Simulation summary

We ran r2SCAN on Ar hopping between interstitial positions in tantalum nitride in P-6m2 (in its equilibrium configuration Ar kicks out a host N atom and occupies its site) (remark: not checked against measurements; the small cell strains the interstitial, raising its energy; a lower, broken-up form of the interstitial isn't counted; the small cell strains the saddle, raising its energy; a lower path may have been missed; reaching this path from the most stable site may cost more) and found that its migration barrier for diffusion along [001] (without zero-point energy) is 2.72 eV and its migration barrier for diffusion along [001] (with zero-point energy) is 2.71 eV.